Computed values

aluminum nitride (P6$_3$/mmc) | r²SCAN+rVV10 | electron band mass 0.31 m_e
AlGaCu$_2$O$_4$ (P-3m1), (0001) in-plane biaxial strain of +2% | GGA-PBEsol | electron band mass 0.54 m_e
Zn$_2$Be$_2$S$_3$Se (P3m1) | GGA-PBE | electron band mass 0.24 m_e
Al$_7$GaP$_8$ (Pm) | DFT-LDA | electron band mass 0.32 m_e
AlB3N4 (P3m1) | GGA-PBE | electron band mass 0.74 m_e
Zn$_5$HgTe$_6$ (Pm) | r²SCAN | electron band mass 0.09 m_e
Ti$_2$Hg$_3$MgSe$_8$ (C2) | GGA-PBE | electron band mass 0.48 m_e
MgSnBr6, sheet | GGA-PBE | electron band mass 1.10 m_e
germania (C2/c) | GGA-PBEsol | electron band mass 0.47 m_e
PbMgO$_2$ (Amm2), (010) in-plane biaxial strain of -1.5%, no out-of-plane cell relaxation | GGA-PBE | electron band mass 0.39 m_e
AuSO$_3$ (P2$_1$/m) | LDA+U (remark: doubtful: the gap is so narrow that the bands may be inverted) | electron band mass 0.51 m_e
zinc silicon nitride (R3m) | GGA-PBE | electron band mass 0.20 m_e
SnMg$_2$SiO$_6$ (R3), (0001) in-plane biaxial strain of +3% | r²SCAN | electron band mass 0.38 m_e
Bi$_2$InScO$_6$ (R3), [0001], [11-20] shear strain component = +2.25% | GGA-PBE (remark: doubtful) | electron band mass 0.80 m_e
PZO (Amm2), (010) in-plane biaxial strain of -0.8% | r²SCAN | electron band mass 0.35 m_e
trigonal selenium, uniaxially strained by +2% along [11-20], zero transverse strain | PBE+D3(BJ) (remark: doubtful: it relaxed to a cell whose proportions differ from the given one's by over 8%) | electron band mass 0.11 m_e